Calculated properties

Formula & Space group & System & Theory & Remark & Result \\
\hline
amorphous GeSe & - & reaction Ge-Se + CH3OH → Ge-OCH3 + H-Se of one molecule with one Ge-Se bond, at one 2.36 Å bond picked for a low transition state, with the attacked Ge bonded to 4 Se, and the leaving Se to 2 Ge at an angle of 97° to the bond & r2SCAN on r2SCAN+rVV10 geometries & the same calculation in r2SCAN+rVV10 missed its lab check on reaction energies; a learned potential made the glass & reaction energy (from the free gas and the empty glass, negative if favourable) 0.81 eV \\
CCHCHC(ads) on Ir(100) & - & - & optB88-vdW//rev-vdW-DF2 & the same calculation in rev-vdW-DF2 missed its lab check & formation energy (against CH4(g) and H2(g)) 3.78 eV \\
GaMe3 adsorbed on Si(111), with one OH on each top Si atom & - & undissociated, 0.87 molecules/nm² & r2SCAN+rVV10 & an idealized termination & vacuum level shift on adsorption 0.47 eV \\
cyclo[CH(SiI)CHCHCHCH]* → cyclo[CH(Si)CHCHCHCH]* + I* on the Ni/Si-terminated NiSi(010) surface (axes b < a < c) & - & - & rev-vdW-DF2 & not checked against measurements & reaction energy (each species adsorbed separately) -0.10 eV \\
anatase cell of 16 TiO2 units in which boron replaces 1 of the titanium atoms and fluorine replaces 1 of the oxygen atoms & - & most stable configuration found, fully relaxed cell, P1 symmetry & r2SCAN+rVV10 & not checked against measurements & share of O in the valence band edge 0.96; share of Ti in the conduction band edge 0.97 \\
zinc-blende SiGe & F-43m & Au on Si's site, an ordered alloy, net spin 1 μB at charge 0 and 0 μB at charge -1 & HISS & the spin is unsure; this method missed its lab check & transition level above valence band (0/-1) 0.60 eV; transition level below conduction band (0/-1) 0.75 eV \\
the reaction N(CH3)3* → CH3N(CH2)CH3* + H* on Al-terminated Ni2Al3(10-11) & - & - & harmonic transition-state theory on r2SCAN+rVV10//rev-vdW-DF2 & the same calculation in rev-vdW-DF2 missed its lab check on barriers & log10 of the forward rate constant in s⁻¹ (200 °C) 0.7; log10 of the forward rate constant in s⁻¹ (300 °C) 2.7; log10 of the forward rate constant in s⁻¹ (400 °C) 4.2; log10 of the backward rate constant in s⁻¹ (300 °C, per site at unit coverages) -3.7; log10 of the reaction probability per collision from the gas (300 °C) -4.4 \\
BH2 adsorbed on Rh(211) precovered with 1.7 hfac per nm² & - & 1.78 nm² cell, hfac: hexafluoroacetylacetonate & rev-vdW-DF2 & this method missed its lab check on clean surfaces; the layer has a lower arrangement that the search missed; the search may have missed a lower arrangement of the layer & formation energy (against BH3(g) and H2(g)) -2.49 eV \\
reaction H2O2 + W(O)2(OH)(NHW(O)2(OH)) → W(O)2(OH)(NH2) + W(O)2(OH)(OOH) in aqueous solution & - & undissociated solutes at 1 mol L⁻¹ in pure water, no explicit solvent molecules & ωB97M-V/SMD//B3LYP-D4 & checked against only a few measurements & Gibbs energy of reaction at 25 °C -33.3 kJ/mol; electronic energy of reaction -38.0 kJ/mol \\
the first transition state in the aqueous cleavage of the Si-N bond of Si(NH2)F2-NHSiH3 (a cluster model of silicon nitride) by H2F3⁻ & - & 3 further explicit waters, etchant at 1 mol/L, associative path; at this point: Si-F forms and H transfer & ωB97M-V/SMD//B3LYP-D4 & - & Si-N Wiberg bond order (bond to the leaving group) 0.81; intrinsic atomic orbital charge on the central Si 1.94 e; intrinsic atomic orbital charge on the leaving N -1.20 e; Si-F Wiberg bond order (forming bond) 0.12 \\
cassiterite (tin dioxide) & - & Co substitutional on Sn, +1 charge state, total spin 1, close to C2v & PBEsol on HSE06 geometries & the ground state is unsure; another electronic state than HSE06's; not a gapped ground state in this method & net spin on all the Co atoms 1.02 electrons; net spin on all the O atoms 1.00 electrons; net spin on all the Sn atoms -0.02 electrons \\
an extra La atom in amorphous Ti35Al15N50 & - & relaxed from the largest voids, mean over sites & RPBE on r2SCAN geometries & the same calculation in r2SCAN missed its lab check; a learned potential made the glass; single hops understate the barrier to diffusion & barrier of the easiest single hop 1.97 eV \\
a parallel bilayer of MoSi2N4 in AbBcBbA BcCaCcB stacking & - & under a vertical pressure of 1 GPa, sites lettered from the bottom, anions in capitals & HSE06 on r2SCAN+rVV10 geometries & not checked against measurements & mean electrostatic potential at the upper layer's atoms minus the lower's 151.0 mV \\
pristine bixbyite-type In2O3(111) & - & surface O atom (bonded to H and 3 In; 0.1 Å above the adsorbate-free surface's top heavy atom) beside reacted HBr (split into Br (on In) and H (on O)), adsorbate coverage of 0.56 per nm² & r2SCAN+rVV10 & other products may be lower & bond length O-H 0.96 Å; shortest bond length O-In 2.28 Å; longest bond length O-In 2.33 Å \\
CoSi2 & Fm-3m & interstitial Nb & optB86b-vdW on r2SCAN geometries & not checked against measurements & solution energy (against bulk Nb) 0.26 eV \\
P21/c Hf0.5Zr0.5O2 with Se substituting for 1.56% of the anions & - & 0 GPa, Hf16Zr16O63Se quasirandom supercell, single configuration & r2SCAN+rVV10 & not checked against measurements & shortest edge of the pseudocubic cell 5.122 Å; middle edge of the pseudocubic cell 5.246 Å; longest edge of the pseudocubic cell 5.247 Å \\
orthorhombic molybdenum mononitride & Pnma & migration of the O interstitial, in its stable configuration O displaces N and occupies its site, along [010], where diffusion is fastest & PBEsol + harmonic transition-state theory on rescaled r2SCAN geometries and vibrations & not checked against measurements; the lowest interstitial has a host atom off its site, which may take a high barrier to reach; in the undisturbed crystal it would dissolve less, bind to vacancies much more strongly and perhaps move faster; the small cell strains the saddle, raising its energy; one saddle of the network is mostly a move of host atoms, with an assumed prefactor; one hop wasn't confirmed by a DFT saddle, so a barrier may be higher; a lower path may have been missed; most of the impurity would be trapped at vacancies, so a measured diffusivity would be lower; reaching this path from the most stable site may cost more & log10 of the diffusivity in m²/s (100 °C) -42.9; log10 of the diffusivity in m²/s (400 °C) -27.1; log10 of the diffusivity in m²/s (800 °C) -19.7; activation energy of diffusion (Arrhenius slope at 400 °C) 2.64 eV; log10 of the diffusion prefactor D0 in m²/s (400 °C) -7.3 \\
reactant complex of the gas-phase ligand exchange In(CH3)3 + Si(CH3)3(N(CH3)2) → In(N(CH3)2)(CH3)2 + Si(CH3)4 & - & 2S+1 = 1 & ωB97M-V//ωB97X-D3(BJ) & not checked against measurements & enthalpy at 298 K relative to the separated reactants -71.2 kJ/mol \\
zinc-blende GaP & F-43m & interstitial As, in the lowest form on its migration path & PBEsol & a rival form or path lies close; not checked against measurements & lowest principal value of the elastic dipole (positive if it expands the crystal) (charge +1, Fermi level at the valence band top) 9.1 eV; middle principal value of the elastic dipole (positive if it expands the crystal) (charge +1, Fermi level at the valence band top) 11.8 eV; highest principal value of the elastic dipole (positive if it expands the crystal) (charge +1, Fermi level at the valence band top) 21.9 eV \\
orthorhombic rhodium silicide & Pnma & chlorine trapped by the rhodium vacancy & RPBE on rescaled r2SCAN geometries & not checked against measurements & log10 of the vacancies per host atom needed to trap half of the Cl (100 °C) -48.9; log10 of the vacancies per host atom needed to trap half of the Cl (400 °C) -27.1; log10 of the vacancies per host atom needed to trap half of the Cl (800 °C) -17.0 \\
oxygen vacancy with added chlorine near the interface between Al2O3 and (001) silicon & - & 0.2 Å inside the amorphous Al2O3 layer from interface 1, the top (001) Si face & HSE06 & one site in one model & net spin moment (charge state -1) 0.00 μB; length of the Cl atom's shortest bond, to Al (charge state -1) 2.130 Å; intrinsic atomic orbital (IAO) charge of the Cl atom (charge state -1) -0.26 e \\
thermal ALD of ZrSi2 on Si-terminated ZrSi2(021) (axes c < a < b) from Zr(N(CH3)2)3Cp, then SiHCl3, then H2 & - & doses: 10 Pa for 2 s then 100 Pa for 10 s then 100 Pa for 10 s, with 5 s purges & a mean-field microkinetic model on r2SCAN+rVV10//rev-vdW-DF2 (worse than guessing on published processes) & this model missed its lab check; the model has no sink for the precursor's carbon, so any that stays limits growth; some by-products' volatility is assumed; saturation is unsure, as dense layers rebuild the surface; no growth of ZrSi2, with solid Si3N4 favoured; that may be false, as this functional puts deposition too far uphill; not yet steady & net Si growth per cycle (100 °C) 0.00 atoms/nm²; net Zr growth per cycle (100 °C) 0.00 atoms/nm² \\
a Ga dangling bond (backed by three N) with added O near the interface of Al2SiO5 on GaN(0001) & - & 0.8 Å into the GaN from interface 1, the Ga face, (0001), of GaN against Al2SiO5 & r2SCAN & one site in one model; the site was built around H, so may be tight; a lower structure may be missing; the passivant also bonds to other atoms; includes a wider rearrangement of the stack; not checked against measurements & binding energy (positive if bound) relative to a free O atom (charge 0 before and after) 4.39 eV; binding energy (positive if bound) relative to a free O atom (charge -1 before and after) 6.68 eV; binding energy (positive if bound) relative to a free O atom (Fermi level at mid-gap of GaN) 3.91 eV; binding energy (positive if bound) relative to a free O atom (Fermi level at the CBM of GaN) 6.14 eV \\
CH3-precovered (6.5 nm⁻²), Si-terminated NbSi2(10-12) with adsorbed Nb(CH3)3Cl2 & - & surface cell area 1.53 nm² & r2SCAN+rVV10//rev-vdW-DF2 & the same calculation in rev-vdW-DF2 missed its lab check on clean surfaces; the surface itself rearranges; may include a further rebuilding of the surface; it binds differently on the clean surface & change in adsorption energy from the clean surface (positive if weaker) 1.10 eV \\